Computed values

A neutral oxygen self-interstitial (O_i) in Na2ZnO2 (P2_1/c) (40-atom supercell, referenced to the pure elements) was studied in HSE06 hybrid DFT (remark: doubtful: it includes the strain energy of another functional's geometry), where its energy of formation equals 0.52 eV.
A neutral calcium vacancy (V_Ca) (site 2 of 3) in Ca5AuZn4 (P4/mmm) (40-atom supercell, referenced to the pure elements) was studied in r2SCAN+SOC (remark: doubtful: it includes the strain energy of another functional's geometry), where its energy of formation equals 1.60 eV.
A neutral selenium vacancy (V_Se) (site 5 of 5) in Cd10SSe5Te4 (P1) (40-atom supercell, referenced to the pure elements) was studied in r2SCAN meta-GGA, where its energy of formation equals 2.81 eV.
A neutral fluorine vacancy (V_F) (site 1 of 3) in Ag5InF8 (C2/m) (28-atom supercell, referenced to the pure elements) was studied in DFT (PBEsol), where its energy of formation equals 3.18 eV.